Calculations on the reaction H2 → H* + H* (dissociative adsorption) on adsorbate-free Ge(100) reconstructed p(2×2) with buckled dimers (surface cell area 1.28 nm²) with r2SCAN+rVV10 yield a zero-point correction to the activation barrier (from the adsorbed state) of -0.03 eV, a zero-point correction to the transition-state energy (relative to the separated reactants) of 0.02 eV, a zero-point correction to the adsorption energy before reaction of 0.05 eV and a zero-point correction to the reaction energy (from the separated reactants to the product) of 0.13 eV.
Calculations on the etch step (*O)SiF3 + HF(g) + iPrOH(g) → *OH + CH3(CH(CH3)(OH))(g) + SiF4(g) (HF breaking the last Si-O back bond, with iPrOH as the proton's relay; once the site has reacted with 1 HF) on hydroxylated (0001) surface of α-quartz SiO<sub>2</sub> with 9.7 geminal silanol groups nm⁻² (surface unit cell of 1.44 nm²) with r2SCAN+rVV10 yield a zero-point correction to the activation barrier (from the adsorbed state) of -0.06 eV, a zero-point correction to the transition-state energy (relative to the separated reactants) of 0.10 eV, a zero-point correction to the co-adsorption energy of both molecules before reaction of 0.16 eV and a zero-point correction to the reaction energy (from the separated reactants to the separated products) of 0.08 eV.